Computed values

tetragonal ordered CdSe0.8Te0.2 in I-4m2 | PBEsol | ρ 5.684 g/cm³ | mean distance to the closest neighbouring atom 2.660 Å | a-axis length 4.372 Å | unit-cell parameter c 30.74 Å | mean distance d_avg of the 4 nearest atoms from the Cd site 2.673 Å
trigonal Zn2CuO3 in P3m1 | AM05 | N(E) within ~0.4 eV of EF 0.445 states/eV per atom